{"formula": "orthorhombic Ni3Zn", "sg": "#65", "xc": "DFT-r2SCAN", "perceptual lightness L*": 84, "a*": 0.00, "b*": 4, "C*": 4}
{"formula": "Mg4Cu2In5", "sg": "P2/m", "xc": "DFT-r2SCAN", "reflectivity (450 nm) [%]": 80, "reflectivity (550 nm) [%]": 83, "reflectivity (633 nm) [%]": 86, "reflectivity (650 nm) [%]": 86}
{"formula": "triclinic NaBi3V2O10", "sg": "#1", "xc": "DFT-r2SCAN", "O 2p orbital occupancy per atom": 4.9, "band center ε_2p − E_VBM of occupied O states [eV]": -2.46}
{"formula": "tetragonal LaYSb", "sg": "#139", "xc": "r2SCAN+rVV10", "Js [T]": 0.21, "P(EF) [%]": 9}
{"formula": "cubic Ge3Sb4O12", "sg": "#220", "xc": "DFT-HSE06", "computed Eg [eV]": 4.8}
{"formula": "cubic MgIrCuGa", "sg": "#216", "xc": "DFT-r2SCAN", "perceptual lightness L*": 78, "a*": 6, "b*": 12, "C*": 14}
{"formula": "orthorhombic Hf2Co2In", "sg": "#71", "xc": "DFT-r2SCAN", "Fermi-level DOS including spin-orbit effects [per eV per atom]": 0.55}
{"formula": "Ni2ZnGa", "sg": "P4/mmm", "xc": "DFT-r2SCAN", "Vzz(Ni) [×10²¹ V/m²]": -0.40, "electric field gradient asymmetry η at the nickel nucleus": 0.00, "absolute value of eQV_zz/h at the nickel nucleus [MHz]": 1.59, "highest pure quadrupole resonance frequency of nickel [MHz]": 0.793, "Vzz(Zn) [×10²¹ V/m²]": 0.62, "electric field gradient asymmetry η at the zinc nucleus": 0.00}
{"formula": "tetragonal Nb5Mo4Au", "sg": "#123", "xc": "DFT-r2SCAN", "plasma frequency [eV]": 4.72, "square root of the mean-square Fermi velocity [×10⁵ m/s]": 4.02, "interconnect figure of merit ρλ [×10⁻¹⁶ Ω m²]": 10.7, "ħω_p,min [eV]": 4.42, "largest principal plasma frequency [eV]": 4.85, "ρλ product along the best axis [×10⁻¹⁶ Ω m²]": 9.34}
{"formula": "monoclinic Rb3Y2ThS6", "sg": "#12", "xc": "r2SCAN+rVV10", "Y 4d partial density of states at the Fermi level per eV per Y atom": 0.95, "Th 6d partial density of states at the Fermi level per eV per Th atom": 1.03, "Th 5f partial density of states at the Fermi level per eV per Th atom": 0.26, "S 3p partial density of states at the Fermi level per eV per S atom": 0.065}
{"formula": "triclinic Tl2CrUCl8", "sg": "#2", "xc": "r2SCAN+U+rVV10 shifted to the HSE06 gap", "static refractive index n(0)": 1.88, "ε_inf": 3.52, "refractive index at 589 nm": 1.95, "optical anisotropy Δn in the long-wavelength limit": 0.114, "Δn(589 nm)": 0.206, "photon energy hν at the 1 per micron onset of direct absorption [eV]": 2.52}
{"formula": "trigonal Cs3HBr2", "sg": "#164", "xc": "r2SCAN+rVV10", "electron band mass [m0]": 0.51}
{"formula": "orthorhombic NaUTiS4", "sg": "#74", "xc": "DFT-HSE06", "computed Eg [eV]": 1.5}
{"formula": "orthorhombic Na2CuNiF7", "sg": "#74", "xc": "r2SCAN+U", "magnetization M [μB per atom]": 0.0}
{"formula": "trigonal TaNbGaB", "sg": "#164", "xc": "DFT-r2SCAN", "real part ε1 of the complex permittivity for 633 nm light": 6.5, "imaginary part of the dielectric constant at a wavelength of 633 nm": 18}
{"formula": "hexagonal Zr4CuInC2", "sg": "#187", "xc": "DFT-r2SCAN", "plasma frequency [eV]": 2.91, "square root of the mean-square Fermi velocity [×10⁵ m/s]": 2.92, "interconnect figure of merit ρλ [×10⁻¹⁶ Ω m²]": 21.2, "ħω_p,min [eV]": 1.51, "largest principal plasma frequency [eV]": 3.40, "ρλ product along the best axis [×10⁻¹⁶ Ω m²]": 16.5}
{"formula": "monoclinic FrHS3", "sg": "#4", "xc": "r2SCAN+rVV10", "heat of formation [eV atom⁻¹]": -0.5}
{"formula": "GaCrCl2F", "sg": "P4/mmm", "xc": "r2SCAN+U", "convex hull distance ΔE_hull [meV per atom]": 115, "theoretical density [g cm⁻³]": 3.44}
{"formula": "hexagonal Cr4GaC2As", "sg": "#187", "xc": "DFT-r2SCAN", "magnetization M [μB per atom]": 0.0}
{"formula": "triclinic C5H8N6O", "sg": "#2", "xc": "r2SCAN+rVV10", "shortest H–O distance [Å]": 0.97, "shortest H–N distance [Å]": 1.01, "shortest C–H distance [Å]": 1.08, "shortest C–N distance [Å]": 1.31}
{"formula": "tetragonal Rb2AgLuF6", "sg": "#87", "xc": "DFT-r2SCAN", "shortest Lu–F distance [Å]": 2.12, "shortest Ag–F distance [Å]": 2.42, "shortest Rb–F distance [Å]": 2.88}
{"formula": "trigonal Cs3NaPu2Cl9", "sg": "#164", "xc": "r2SCAN+U", "heat of formation [eV atom⁻¹]": -2.4}
{"formula": "orthorhombic Co2N", "sg": "#65", "xc": "DFT-r2SCAN", "shortest Co–N distance [Å]": 1.80}
{"formula": "CaCu10In", "sg": "Pmmm", "xc": "DFT-r2SCAN", "ε″ (interband, 3 eV)": 7.8, "ε″ (interband, 5 eV)": 4.4}